DFT results

DFT-HSE06 gives the complex formed by La at the Hf position and an O vacancy in HfZrO<sub>4</sub> in Pc (polar orthorhombic phase, Hf and Zr in alternate (001) planes, charge +2, spin 1/2, on the O site with 2 Hf and 1 Zr at a mean 2.11 Å, about C1 symmetry, nucleus: O with 1 Hf at 2.01 Å, 1 Zr at 2.15 Å and 1 La at 2.46 Å, 2.33 Å from the atom with the most spin) (remark: the defect's images may have set the spin's place) an isotropic ¹⁷O hyperfine coupling a of -40.8 MHz, an axial ¹⁷O hyperfine coupling b (A∥ = a + 2b) of -49.9 MHz, a quadrupole coupling eQVzz/h of ¹⁷O of -4.93 MHz, a field-gradient asymmetry η of 0.60, a net spin on the atom (in its Voronoi cell) of 0.304 electrons and a net s spin on the atom (in its PAW sphere) of 0.007 electrons.

DD-r²SCAN predicts that Ni on Ti's site in anatase TiO2 in I41/amd (net spin 1 μB at charge +1 and 0 μB at charge 0) (remark: the same atoms are lower as another defect; a lower electronic state was found; the host also self-traps holes; from an extrapolated curve; such barriers missed their lab check, and real ones can be far lower) has a classical capture barrier from the configuration-coordinate curves (hole capture at charge 0) of 0.01 eV and a Marcus capture barrier (hole capture at charge 0) of 0.01 eV.

HSE06-D3(BJ)//r²SCAN+rVV10 with a ωB97M-V cluster correction gives the etch step Cl(g) → Cl (on its neighbour Si), with the surface's Si-Si parted (the first reaction of Cl• near the Si-Si dimer bond of (*O)(*Si)(*SiCl)SiCl; O inserted in one of its back bonds) on dimer-reconstructed Si(100)-(2×1) surface with each dimer atom capped by one Cl (cell area 1.18 nm²) (remark: not checked against measurements; without the halogen atom's spin-orbit coupling) a reaction energy (from the separated reactants to the product) of -1.37 eV.

DFT-HSE06 predicts that the complex formed by substitutional N and substitutional S in Ge (ground-state configuration in each charge state) has a relaxation volume (charge +1, Fermi level at the valence band top) of -19.5 Å³, a relaxation volume (charge +1, Fermi level at the conduction band bottom) of -11.3 Å³, a slope of the formation energy with tensile biaxial strain in the (001) plane (charge +1, Fermi level at the valence band top) of 115 meV/%, a slope of the formation energy with tensile strain under uniaxial stress along [110] (charge +1, Fermi level at the valence band top, minimum over orientations) of -24 meV/% and a slope of the formation energy with tensile strain under uniaxial stress along [110] (charge +1, Fermi level at the valence band top, maximum over orientations) of 136 meV/%.

DFT-r2SCAN gives an O atom (bonded to 3 Ga; 2.88 Å from the defect) at an O vacancy holding two H (charge +2; as one H on metal and a hydroxyl; the missing O was bonded to 3 Ga; nearest metals Ga at 1.7 Å, Ga at 2.1 Å, Ga at 2.9 Å, Ga at 3.3 Å and Ga at 3.4 Å) in Ga<sub>2</sub>O<sub>3</sub> with an amorphous structure (remark: such values missed their lab check; a learned potential made the glass) a quadrupole coupling C_Q of ¹⁷O of 5.60 MHz and a field-gradient asymmetry η of 0.25.

PBEsol on HSE06 geometries gives the complex formed by O at the N position and Zr at the Al position in AlN (charge +1, spin 1/2, about Cs symmetry, nucleus: Zr with 4 N at 2.04 to 2.69 Å and 1 O at 2.20 Å, part of the defect and with the most spin) (remark: hardly checked against measurements for such a metal; much of the isotropic part may be the PAW potential's error; the isotropic part is numerically unsure by about 3 MHz; the orbital term is left out, and may be large; the isotropic part lacks core polarization) an isotropic ⁹¹Zr hyperfine coupling a of 68.9 MHz.

HISS predicts that a single H trapped at an O vacancy in amorphous In–Sb–O with an In:Sb cation ratio of 5:1 (E<sub>F</sub> = E<sub>C</sub>, with ½O<sub>2</sub> and ½H<sub>2</sub> as reference states) (remark: a learned potential made the glass; not checked against measurements; some of its traps are shallow in r2SCAN, and may ionise in a larger cell) has a standard deviation over sites of the formation energy (charge -1) of 0.34 eV.

r²SCAN on r²SCAN+rVV10 geometries gives a C atom (bonded to 3 H and N; one of 4 alike) of intact adsorbed SiMe2(NMe2)2 on amorphous Al2O3 with 7.2 F per nm² (coverage 0.90 per nm²) (remark: one small patch, and a learned potential made the glass; the surface is metastable, as it has a lower form) a Bader charge of C (ground state) of 0.28 e, a Bader charge of C (with the core hole, counting its charge) of -0.80 e, an adsorbate's gain of Bader electrons with the core hole (which overstates the charge transfer) of 0.08 and a range of the initial-state C 1s shifts over the like atoms (highest less lowest) of 0.40 eV.